## Zn-decorated Σ9 (114)[1$\bar{1}$0] symmetric tilt grain boundary in bcc Mo, taking the place of molybdenum atoms, 2.37 solute atoms per square nanometre
r2SCAN results
shortest Zn-Mo distance: 2.57 Å
Bader charge of the Zn solute: -0.47 e
expansion normal to the boundary, relative to the clean one: -0.12 Å

## Zn adatom on free-standing O-doped 1H-MoS$_{2}$ monolayer (one upper-face S replaced by O), at the highest point of the minimum-energy path through the sheet
r2SCAN+rVV10 results
shortest Zn-Mo distance: 2.47 Å
deformation energy of the sheet: 6.69 eV